MgBeZn4Se6 in P3m1, trigonal by DFT (PBEsol) => mean electron mass 0.12 m_e
Cs2MgI4 in I4/mmm by hybrid DFT (HSE06) => mean electron mass 0.43 m_e
K3Al2GaSb3H3 in Cm, monoclinic by DFT (PBEsol) => mean electron mass 0.30 m_e
Sr3TiSn2O9 in P-3m1, trigonal by AM05 => mean electron mass 0.54 m_e
InGaV2O8 in C2/m, monoclinic by WC => mean electron mass 2.68 m_e
In2PbBr6 in R3, rhombohedral by hybrid DFT (HSE06) => mean electron mass 0.96 m_e
Rb2AgInBr4 in P2/m, monoclinic by DFT (r2SCAN) (remark: doubtful) => mean electron mass 0.82 m_e
Al4N3P in Cm, monoclinic by r²SCAN-L => mean electron mass 0.31 m_e
CdIn2Te2Se2 in C2, monoclinic by DFT (r2SCAN) => mean electron mass 0.14 m_e
SrAl2O4 in P2_1/m, monoclinic by DFT (r2SCAN) => mean electron mass 1.19 m_e
MgZn3Se3Te in Pmm2, orthorhombic by HISS => mean electron mass 0.16 m_e
YAgSSe in Cmm2, orthorhombic by DFT (r2SCAN) => mean electron mass 0.37 m_e
AuPSeS in P1, triclinic by MS-B86bl => mean electron mass 0.35 m_e
CsNa2I3 in P-3m1 by DFT (PBEsol) => mean electron mass 0.29 m_e
MgZnNa2F6 in Fm-3m, cubic by DFT (LDA) => mean electron mass 0.51 m_e
CaZn4S5 in I-4m2, tetragonal by DFT (LDA) => mean electron mass 0.20 m_e
Zn4Se3Te in P3m1, trigonal by DFT (r2SCAN) => mean electron mass 0.13 m_e
YTeH in C2/m, monoclinic by rVV10 (remark: doubtful) => mean electron mass 1.22 m_e
Zn3MoO6 in R-3, rhombohedral by r²SCAN+rVV10 => mean electron mass 1.03 m_e
Mg3ZnO2S2 in C2, monoclinic by rMS-RPBEl => mean electron mass 0.27 m_e
Rb2SnCd2Te4 in C2/m, monoclinic by HSEsol => mean electron mass 0.33 m_e
BeZnCdS2Se in P2_1, monoclinic by DFT (r2SCAN) => mean electron mass 0.22 m_e
SrCa2S3 in P-3m1, trigonal by mBJ => mean electron mass 0.50 m_e
Sn2ZnO3 in P2_1/m, monoclinic by DFT (r2SCAN) => mean electron mass 0.66 m_e